Calculated properties

In experiments on MnFe2Si (Fm-3m), the saturation moment per atom is 0.44 μB (L21, spontaneous magnetisation at 4.2 or 5 K). According to r²SCAN+SOC, MnFe2Si (Fm-3m) has a net spin moment of 0.75 μB per atom. According to r2SCAN, FeRh4Ge3 (P4/mmm) has a formation energy from the elements of -0.27 eV per atom. According to SevenNet-0+D3(BJ) (machine-learned potential), ordered Mg0.2Cd0.4Zn0.4O (R3m) ((10-10) in-plane biaxial strain of +2%, no out-of-plane cell relaxation) (remark: without LO-TO splitting) has a highest optical phonon frequency at Γ of 536 cm-1. At the MACE-MPA-0 (machine-learned potential) level, IrTa3Zr2 (R-3m) shows a formation energy from the elements of -0.29 eV per atom. At the HSEsol+SOC level, Cs3H2F (Immm) (at 1.5 GPa) shows a calculated direct band gap of 3.602 eV. At the BLYP+U level, Mn3S2Te2Zn (Pm) shows a maximum local spin moment of 4.556 Bohr magnetons. According to PET-OMAD-S (machine-learned potential), O2PdRb2 (Immm) (remark: without LO-TO splitting) has a highest optical phonon frequency at Γ of 491 cm-1. At the PBEsol level, In2Al3Sb4As (R3m) shows a formation energy from the elements of -0.12 eV per atom. At the PBEsol level, AsCaMg2P (P3m1) (3:3 superlattice) shows a mean κ_lat (T = 300 K) of 4.298 W/(m K), an in-plane (⊥ c) lattice thermal conductivity at room temperature of 4.976 W/(m K), a lattice thermal conductivity κL along c at room temperature of 2.941 W/(m K) and a Tr(κL)/3 at room temperature with zero isotopic mass variance of 4.340 W/(m K). At the LDA level, I2Sn (P3m1) shows a lowest q = 0 optical phonon frequency ν_opt (minus sign if imaginary) of 19.35 cm-1. At the LDA level, NaLiAg2Sr2S4 (Cm) shows a hole effective mass (harmonic mean over directions) of 0.498 m₀. At the evGW0@r²SCAN level, tetragonal O3PbTi (P4mm) (-1% axial strain in the [100] direction) shows a calculated electronic band gap of 3.98 eV.